Within harmonic transition-state theory on RPBE//rev-vdW-DF2, cyclo[C(CH(CH3)2)CH2CH2CH(CH3)CH2CH2](ads) → cyclo[C(CH(CH3)2)CH2CH2CH(CH3)CH2CH](ads) + H(ads) on Ru(10-15) is found to have a log10(kf/s⁻¹) at 200 °C of 13.0, a log10(kf/s⁻¹) at 300 °C of 13.1, a log10(kf/s⁻¹) at 400 °C of 13.1 and a log10 of the reverse rate constant in s⁻¹ at 300 °C, per site at unit coverages of 4.3.